Calculated properties

crystal & space group & case & method & remark & result \\
\hline
Cu7LaO12(110) slab & Im-3 & terminated by 2 O, with Cu4O2 beneath, from the bulk band edges & HSE06 & - & ionization potential (IP) 7.52 eV \\
Mg3TeSe2 & Cc & substitutional Br on the Se site, 4a (0.39, 0.25, 0.63) & HSE06 & - & (+/0) level relative to the valence band maximum 3.18 eV; (+/0) level's depth below the conduction band minimum 0.06 eV \\
ZnTe & - & Ga hopping between interstitial positions, charge state +1 & r2SCAN & this method missed its lab check & E_m (3D) 1.16 eV \\
Ru2Ba5O10(10-10) slab & P6_3/mmc & terminated by half a plane of Ba4O2, with 2 O beneath & r2SCAN & - & specific surface energy 0.76 J/m2 \\
SrIn4 & C2/m & (001) surface, ending in In over In and Sr & r2SCAN & - & outward relaxation of surface In atoms relative to the slab center 0.05 Å \\
Pt3Co(110) slab & Pm-3m & terminated by 2 Pt, with CoPt beneath & r2SCAN & - & work function φ 4.90 eV \\
LiNbO3-type ZnGeO3 & - & substitutional N on the O site & HSE06 & - & (+/0) level relative to the valence band maximum 0.72 eV; (+/0) level's depth below the conduction band minimum 2.95 eV; (0/−) level relative to the valence band maximum 2.06 eV; (0/−) level's depth below the conduction band minimum 1.62 eV \\
IrCoLa2O6(010) slab & P2_1/c & terminated by 2 O, with La beneath & r2SCAN & - & specific surface energy 1.38 J/m2 \\
Ag2TeS3 & Cc & Ag-site vacancy, Wyckoff site 4a, (x, y, z) = (0.0, 0.28, 0.46), atomic chemical potentials minimizing the defect formation energy & r²SCAN with HSE06 band edges & further charges may be stable & energy of defect formation with the Fermi level at the gap centre 0.20 eV \\
melilite-type Be2Y2GeO7(100) slab & - & O-terminated, with Y beneath & r2SCAN & - & outward relaxation of surface O atoms relative to the slab center 0.12 Å \\
Nb9WO25 & C2 & - & r²SCAN+U & - & net magnetization 0.022 T; Fermi-level spin polarization 74 % \\
Ti7LiCs3O16 & P1 & substitutional N on the O site, 1a (0.45, 0.33, 0.58) & r²SCAN with HSE06 band edges & further charges may be stable & full width at half maximum of the emission band at 300 K for electron capture at charge 0 0.72 eV \\